DFT results

monoclinic potassium magnesium neptunium sulfide (K2MgNp2S6) (space group No. 12) by r2SCAN+rVV10 → mean electron mass 7.80 m_e
C12H15ClN4O7 (space group P-1) by r2SCAN+rVV10 → mean Bader charge (C) 0.62 e, mean Bader charge (H) 0.44 e, mean Bader charge (O) -1.23 e, mean Bader charge (N) -1.32 e, mean Bader charge (Cl) -0.21 e
rhombohedral Cu3VTe3S (space group No. 160) by r²SCAN → quadrupole coupling size (V) 1.88 MHz, highest NQR line (V) 0.403 MHz, field gradient Vzz (Te) -3.57 ×10²¹ V/m², field gradient's asymmetry (Te) 0.20, field gradient Vzz (S) -3.60 ×10²¹ V/m², field gradient's asymmetry (S) 0.00
KHg2MnCl8 (space group P-1) by r2SCAN+U+rVV10 → hole mass (at 9° from [1−10]) 4.4 m_e, hole mass (at 10° from the normal to the ab plane) 6.3 m_e, hole mass (at 11° from [110]) 33 m_e